With r²SCAN on r²SCAN+rVV10 geometries, we obtain for a surface Zn atom (bonded to 2 F and O, and to Cl of the adsorbate; 1.4 Å below the adsorbate-free surface's top heavy atom) beside intact adsorbed HfCl4 on fluorinated wurtzite ZnO(10-10), with 11.9 F per nm² (coverage 0.75 per nm²) (remark: the surface is metastable, as it has a lower form; at best metastable, as a reacted form is lower; a bond of the surface opens) a Bader effective charge of zinc in the ground state of 1.39 e and a Bader charge on core-ionised Zn, counting the hole's positive charge of 1.97 e.

Calculations on Zn on Si's site in ZrSi2 (Cmcm) (the lowest of the inequivalent sites) with r²SCAN yield a q_Bader(Zn) of -0.57 e, a μ(Zn) of 0 μ_B, a defect relaxation volume of 1.4 Å³, a d_min(Zn-Si) of 2.38 Å and a d_min(Zn-Zr) of 2.75 Å.

With r²SCAN, we obtain for a Zn-on-C substitution (ZnC) in molybdenum monocarbide (MoC) (P6̄m2) a q_Bader(Zn) of -0.22 e, a μ(Zn) of 0 μ_B, a defect relaxation volume of 10.5 Å³, a d_min(Zn-Mo) of 2.33 Å and a d_min(Zn-C) of 2.80 Å.

Calculations on a surface Zn atom (bonded to 3 O, and to N of the adsorbate; 1.0 Å below the adsorbate-free surface's top heavy atom) beside the adsorbed product of the step Hf(NMe2)3* → Hf(NMe2)2* + NMe2* (earlier: Hf(NMe2)4 dissociates at its bond to NMe2) on bare a-InGaZnO₄ (surface concentration Γ = 0.86 nm⁻²) with r²SCAN on r²SCAN+rVV10 geometries (remark: one small patch, and a learned potential made the glass; the product may have lower forms) yield a Bader effective charge of zinc in the ground state of 1.25 e and a Bader charge on core-ionised Zn, counting the hole's positive charge of 1.81 e.

With r²SCAN, we obtain for a single interstitial Zn atom in a-La₂O₃ (q = +2 e, averaged over the simulation cells) (remark: a learned potential made the glass) a Bader charge on the zinc (Zn) atom before migration of 1.20 e, a net spin moment at the initial site of the migration path of 0.0 μ_B, a Zn nearest-neighbor distance before migration of 1.93 Å and an elastic strain energy of the glass network at the start of migration of 2.39 eV.

With r²SCAN, we obtain for a vacancy–H defect pair (V_S–Hᵢ) in zinc-blende ZnS (in the q = -1 charge state) (remark: the vacancy's electrons may be shared out unevenly) an average Bader charge of 2 Zn atoms 3.9 Å from the defect center of 0.94 e and an average Bader charge of 4 S atoms 4.3 Å from the defect center of -0.94 e.

With r²SCAN, we obtain for an Zn atom occupying an Ni site in amorphous Ni₆₀Nb₄₀ (site average) (remark: a learned potential made the glass) a QTAIM charge of Zn of -0.35 e, a Zn Bader volume of 13.4 Å³, a magnetic moment per Zn atom of 0 μ_B and a nearest-neighbour distance from Zn of 2.34 Å.

With r²SCAN, we obtain for a single interstitial Zn atom in a-Ni₅₅W₄₅ (atom relaxed after insertion at the largest voids, unweighted mean over sites) (remark: a learned potential made the glass) a QB(Zn) at the TS of the lowest-Ea hop of -0.02 e, a Bader volume of Zn at the saddle point of the lowest-barrier hop of 11.6 Å³, a local moment on the Zn atom at the top of the lowest migration barrier of 0 μ_B and a distance from Zn to its nearest atom at the easiest hop's saddle of 2.25 Å.

With r²SCAN, we obtain for Zn on Ru's site in amorphous Ru50Ti50 (mean over sites) (remark: a learned potential made the glass) a QTAIM charge of Zn of -0.49 e, a Zn Bader volume of 15.4 Å³, a magnetic moment per Zn atom of 0 μ_B and a nearest-neighbour distance from Zn of 2.54 Å.

Calculations on vacancy-assisted Zn migration in Mo₃Al (Pm3̄n) (occupying the Mo lattice site, associated with a missing Mo atom) with r²SCAN yield a net Bader charge of the Zn atom in the transition state of -0.43 e, a local magnetic moment on Zn in the transition state of 0 μ_B, a V_rel (saddle point) of -0.8 Å³, a shortest Zn–Al separation in the transition-state geometry of 2.56 Å and a shortest Zn–Mo separation in the transition-state geometry of 2.56 Å.

With r²SCAN, we obtain for Te on As's site next to Zn on Ga's site in CuAu-I ordered InGaAs2 (P-4m2) (In and Ga in alternate (001) planes (the real alloy is mostly random), charge 0, atom: Zn with 3 As at 2.43 to 2.44 Å and 1 Te at 2.74 Å, part of the defect) a ground-state partial charge on zinc from Bader analysis of 0.57 e.

Calculations on a Zn–F defect pair (Zn_Ga–Fᵢ) in wurtzite gallium nitride (charge 0, atom: Zn with 3 N at 1.93 to 1.99 Å, 1 F at 1.94 Å and 1 Ga at 2.73 Å, part of the defect) with r²SCAN yield a ground-state partial charge on zinc from Bader analysis of 1.12 e.

Calculations on vacancy-assisted Zn migration in trimolybdenum silicide (Mo₃Si) (Pm3̄n) (occupying the Mo lattice site, associated with a missing Mo atom) with r²SCAN yield a zinc Bader net charge in the minimum-energy state of 0.22 e, a magnetic moment of the zinc atom in the minimum-energy configuration of 0 μ_B, a defect-induced volume change upon relaxation, lowest-energy state of -5.7 Å³, a d_min(Zn-Si) in the lowest-energy configuration of 2.58 Å and a d_min(Zn-Mo) in the lowest-energy configuration of 2.82 Å.

With r²SCAN, we obtain for a H interstitial defect (Hᵢ) in zinc-blende ZnSe (F4̄3m) (in the q = +1 charge state) a Bader effective charge of an individual Zn atom at a distance of 4.3 Å from the defect center of 0.80 e.